First-principles data

| crystal | space group | functional | computed band gap [eV] |
|---|---|---|---|
| tetragonal LiTl₂SbSe₄ | I-4, tetragonal | r2SCAN+rVV10 | 1.40 |
| trigonal CaI₂·6H₂O | P321, trigonal | HSE06 | 4.34 |
| K3Na3VCl8 | R-3m | HSE06 | 4.16 |
| NiSbO4 | Imma | HSE06 | 2.31 |